Calculated properties

m-HfO2, Lu substituting for Hf, spin-polarized, total moment 1 μB at charge state 0 and 0 μB at charge state -1 by DD-r2SCAN (remark: the same atoms are lower as another defect; such values missed their lab check) -> effective mode energy in charge state 0, one-dimensional 0/-1 configuration coordinate 27 meV, reorganisation energy λ for q = -1, starting at the q = 0 equilibrium geometry 1.33 eV, S (q = -1, from the q = 0 geometry) 39, effective mode energy in charge state -1, one-dimensional 0/-1 configuration coordinate 29 meV, PL band width W(0 K) for electron capture by the 0 state 0.54 eV